Simulation summary

## gaseous SbO2, name: antimony dioxide
ωB97X-D3(BJ) results
zero-point energy: 0.103 eV

## gaseous MoCp2Br⁻, singlet, anion of: bromobis(cyclopentadienyl)molybdenum
ωB97X-D3(BJ) results
shortest Mo-C distance (center to ligand): 2.210 Å
longest Mo-C distance (center to ligand): 2.304 Å
Mo-Br distance: 2.686 Å
Br-Mo-Cp angle: 107 degrees
Cp-Mo-Cp angle: 146 degrees

## rupture of the Si–O linkage of Si(OH)₃-OH by HF acting together with H₃O⁺ in water, 3 further explicit waters, etchant at 1 mol/L, its parts already together, an alternative to the lowest path found, associative path
ωB97M-V/SMD//B3LYP-D4 results
remark: this method missed its lab check
Gibbs energy barrier at 25 °C (largest rise from the reactants or any minimum reached first): 62.6 kJ/mol

## reaction Rh(acac)(cod)* → Rh(cyclo[CH2CH2CHCHCH2CHCHCH])(acac)* + H* on Rh(111) precovered with 3.8 NH per nm², 1.57 nm² cell, acac: acetylacetonate, cod: 1,5-cyclooctadiene
harmonic transition-state theory on RPBE//rev-vdW-DF2 results
remark: any barrier to entering the layer is left out; may be too fast, as any rise to the separated fragments isn't counted
log10 of the reaction probability per collision from the gas (300 °C, if the layer doesn't block it): -30.1

## amorphous SiO₂ surface carrying 2.1 × 10¹⁴ OSi(CH3)3/cm² and 2.1 × 10¹⁴ OH/cm², band of the umbrella of CH3 bonded to Si (9 modes per cell), 1.5 nm² cell
GGA-PBEsol results
remark: not checked against measurements; one small patch, and a learned potential made the glass; rough, from few k-points
infrared intensity (per cell, summed over both in-plane directions): 340 km/mol

## gaseous S, name: sulfur atom
ωB97M-V//ωB97X-D3(BJ) results
remark: not checked against measurements
adiabatic electron affinity: 2.13 eV

## vapor-phase conversion of ScCl₃ to Sc((CH₃)₃CNH)Cl₂ by protonolysis with (CH₃)₃CNH₂ (byproduct HCl)
ωB97X-D3(BJ) results
Sc-N distance (new bond in the first product): 1.94 Å
Sc-N Mayer bond order (new bond in the first product): 1.00
Hirshfeld charge on the Sc in the first product: 0.57 e
H-Cl distance (new bond in the second product): 1.28 Å
H-Cl Mayer bond order (new bond in the second product): 0.99

## ZrO₂ (polar orthorhombic Pca2₁) doped with Mg on 3.12% of the cation sublattice and charge-balanced by vacancies on 1.56% of O sites, (001) film at -3% biaxial strain, one quasi-random Zr31MgO63 cell, single domain, axis 1 the long one and 3 along the polarization as counted from fluorite
r²SCAN results
remark: not checked against measurements; functionals disagree widely
piezoelectric constant e33: -0.05 C/m²

## reaction Ni(Me-amd)* → Ni* + Me-amd* on Al/Ni-terminated NiAl(110), Me-amd: N,N'-dimethylacetamidinate
optB88-vdW//rev-vdW-DF2 results
remark: the same calculation in rev-vdW-DF2 missed its lab check; the saddle has no imaginary mode on a rigid slab
activation barrier from the adsorbed reactant: 0.44 eV

## Si₀.₅Ge₀.₅(100)-(2×1) slab whose dimer atoms each carry one H, C atom (in C7H7O; bonded to 3 C) of reacted benzaldehyde (turned into C7H7O (with H from the slab, on Si)), coverage 0.82 per nm²
HSE06 ΔSCF on r²SCAN+rVV10 geometries results
remark: its lab check passed, but had no case like this; one random arrangement of the alloy; other products may be lower
core-level C 1s binding energy (from the vacuum level of the adsorbate-free surface, calibrated to one measured line): 289.42 eV

## Si, (Sb_{Si}–Zn_{Si}) defect complex, charge 0, spin 1/2, about Cs symmetry, nucleus: Sb with 3 Si at 2.54 Å and 1 Zn at 2.57 Å, part of the defect, 3.91 Å from the atom with the most spin
PBEsol on HSE06 geometries results
remark: probably depends on the cell's size; the isotropic part lacks core polarization; in a test radical the isotropic part was over 25% off the all-electron value
isotropic ¹²¹Sb hyperfine coupling a: -31.2 MHz
axial ¹²¹Sb hyperfine coupling b (A∥ = a + 2b): 6.18 MHz

## the gas-phase abstraction Pt(MeCp)(CH3)3 + CH3 → Pt(cyclo[C(CH2)CHCHCHCH])(CH3)3 + CH4
ωB97X-D3(BJ) results
activation entropy at 298 K and 1 bar (from separated reactants, doublet path): -133.5 J/(mol K)
zero-point contribution to the activation enthalpy (from separated reactants, doublet path): -2.9 kJ/mol

## one adsorbed Al atom at an A-type step (square microfacet) of Al(111) with an alternating Al–Ge step edge
transition-state theory on r²SCAN+rVV10 results
remark: this method missed its lab check on barriers; the adatom is metastable, as it's lower once it enters or rearranges the surface; the added element's arrangement is assumed; the prefactor is assumed, and may be tenfold off
rate per path of descending the step by exchange (25 °C): 4.7e+09 s⁻¹
rate per path of descending the step by exchange (100 °C): 1.7e+10 s⁻¹
rate per path of descending the step by exchange (250 °C): 7.5e+10 s⁻¹

## unsupported (010) nanosheet comprising 6 cationic layers of orthorhombic Pca21-HfO₂, polar axis c, at -3% biaxial strain, bare
one-shot HSE06 on r²SCAN+rVV10 orbitals and geometries results
remark: this method missed its lab check; the k-mesh can miss a band edge
ionisation energy (from the bulk band edge, mean of both faces): 8.87 eV

## a-Al₂O₃ with a surface OH coverage of 7.2 per nm², reaction [C4H10O3Si]H* + MoO2Cl2 → [C4H10O3Si]MoO2Cl* + HCl at a full inhibitor layer of butyltrihydroxysilane (bound by Si(nBu)(OH)3 + OH* → SiC4H11O3* + H2O; 3.6 per nm²), less one molecule per cell,, 1.11 nm² cell
optB88-vdW//r²SCAN+rVV10 results
remark: not checked against measurements; one patch of a glass that a learned potential made; the reference layer relaxed to a lower form; the separated products may be too high; the slab has a lower form
reaction energy (from the separated reactants to the separated products): 0.01 eV

## amorphous In-Ga-Zn oxide (In:Ga:Zn = 5:1:3), In atom (neighbours O at 2.14, 2.20, 2.21, 2.29 and 2.34 Å; H at 1.81 Å; nearest metal Zn at 2.96 Å; 1.81 Å from the defect) at interstitial H (charge -1; as H on metal; nearest metals In at 1.8 Å, In at 2.3 Å, In at 2.4 Å, Zn at 2.7 Å and In at 3.4 Å)
r²SCAN results
remark: not checked against measurements; a learned potential made the glass; usually not the lowest form at this charge; includes a lasting rearrangement of the glass; without the cell's charged background, about 0.2 eV higher per unit of positive charge; with the core hole its sign may differ
initial-state In 1s binding-energy shift (relative to its element's mean in the defect-free film): 0.14 eV
initial-state In 1s binding-energy shift (relative to the same atom without the defect): -0.10 eV